DFT results

Ga3O4 [Fd-3m], +1.6% strain applied along the [001] axis by DFT-LDA => theoretical band gap 0.00 eV
MnSe2O6 [P21/c], -1.5% uniaxial strain along [001] by PET-OMat-S (machine-learned potential) => volume 14.7 Å³ per atom
RbAgO [I4/mmm] by GGA-PBE => mean electron effective mass 0.55 electron masses
hcp copper [P63/mmc] by r2SCAN meta-GGA (remark: without LO-TO splitting) => highest zone-center phonon frequency 258 cm⁻¹
CuGeO2 [P4/nmm] by rVV10 => formation energy -0.84 eV per atom
rock-salt niobium monocarbide, under 3 GPa by GGA-PBEsol => lattice constant a 4.434 Å, density 7.995 g/cm³, mean distance to the nearest neighbour 2.217 Å, shortest distance from Nb to its first shell of neighbours 2.217 Å, longest distance from Nb to its first shell of neighbours 2.217 Å, change in volume -0.909 % [observed: NbC (B1 (rock salt), Fm-3m) at ambient pressure: density = 7.78 g/cm³; NbC (Fm-3m) at ambient pressure: a = 4.469 Å (293 K)]
sodium chloride (NaCl) by GGA-PBE => density 2.094 g/cm³, mean distance to the nearest neighbour 2.851 Å, lattice constant a 5.702 Å, mean distance from the Na site to its 6 nearest neighbours 2.851 Å [observed: density = 2.165 g/cm³ (rock salt), a = 5.63 Å (NaCl type, 298 K)]
Cr4AlAuS8 [F-43m], ferromagnetic by GGA-PBE => volume 18.3 Å³ per atom
TaNb3N4 [P-6m2], +1.5% uniaxial strain along [0001] by optB86b-vdW (remark: doubtful) => density of states within about 0.2 eV of the Fermi level 0.071 states/eV per atom
Ti5ZrN4O6 [Cm], +0.5% biaxial strain parallel to (001) by GGA-PBE => longest distance from Zr to its first shell of neighbours 2.264 Å, strain normal to the (001) plane -0.314 %
Tl2SeBr6 [Fm-3m] by DFT-LDA (remark: doubtful: it includes the strain energy of another functional's geometry) => formation energy -0.71 eV per atom
PdPtFe [P3m1], cell parameters taken from FePtNi by r2SCAN meta-GGA => net magnetic moment 1.25 μB per atom
InAg2Ni [P3m1] by GGA-PBE => density of states within about 0.2 eV of the Fermi level 0.524 states/eV per atom, mean Fermi velocity 5.540 10⁵ m/s
PaYO4 [I41/amd] by MACE-MPA-0+D3(BJ) (machine-learned potential) => bulk modulus 204 GPa
BiPtRhAg [F-43m], cell parameters taken from LiRhPtBi by GGA-PBEsol => density of states within about 0.2 eV of the Fermi level 0.739 states/eV per atom, mean Fermi velocity 4.131 10⁵ m/s
CsRbAgSbCl6 [F-43m] by TPSS => theoretical smallest direct gap 2.460 eV
cubic perovskite PTO by GGA-PBE => theoretical band gap 1.61 eV
W2MoTe6, sheet by SCAN => ionization potential 4.84 eV
EuAuSiGe2 [Cmmm] by PBE+U => lattice constant a 4.437 Å, lattice constant b 22.84 Å, lattice constant c 4.335 Å
Au2O2Se [I4/mmm] by GGA-PBEsol => volume 14.2 Å³ per atom
TaHfC2 [R-3m] by GGA-PBEsol => lattice constant a 3.190 Å, lattice constant c 15.69 Å, density 13.82 g/cm³, mean distance to the nearest neighbour 2.245 Å [observed: Ta0.5Hf0.5C (alloy, rock salt, Fm-3m): density = 13.6 g/cm³ (X-ray diffraction)]
HfZrSi2O8 [Pmmm] by GGA-PBE (remark: doubtful: it includes the strain energy of another functional's geometry) => formation energy -2.74 eV per atom
Bi2In2Ni3 [C2/m], -1.2% biaxial strain parallel to (010) by GGA-PBE => density of states within about 0.2 eV of the Fermi level 0.503 states/eV per atom
In4Se3S [P-3m1], P-3m1 ordered phase, 0% dissimilar pairs by PBEsol+D3 => theoretical band gap 0.43 eV
Ga2BAs3 [P3m1], +2% biaxial strain parallel to (0001) by MACE-MPA-0 (machine-learned potential) (remark: without LO-TO splitting) => highest zone-center phonon frequency 428 cm⁻¹
HgNi2Ge [Fm-3m] by GGA-PBEsol => formation energy 0.03 eV per atom
RuCoNi2Si8 [P2/m], -1.5% biaxial strain in the (001) plane by GGA-PBE => lattice constant a 6.824 Å, lattice constant b 3.770 Å, lattice constant c 6.665 Å, density 5.165 g/cm³, mean distance to the nearest neighbour 2.329 Å, shortest distance from Si to its first shell of neighbours 2.290 Å
InAl2Sb3 [P3m1], -0.5% uniaxial strain along [0001] by DFT-LDA => theoretical smallest direct gap 0.547 eV
In2GaPAs2 [I-4m2] by PBE+D3(BJ) => volume 25.6 Å³ per atom
Cu2BC2 [I4/mmm], cell parameters taken from Li2BC2 by GGA-PBEsol => density of states within about 0.2 eV of the Fermi level 0.312 states/eV per atom
Ba2NF [P-3m1], +1.5% biaxial strain parallel to (0001) by CHGNet 0.3.0 (machine-learned potential) => energy relative to the unstrained cell 2.479 meV/atom, mean in-plane stress, positive in tension 0.963 GPa
α-bismuth(III) selenide by revPBE+D3(BJ) => elastic constant C44 40.89 GPa, Poisson's ratio (Hill average) 0.241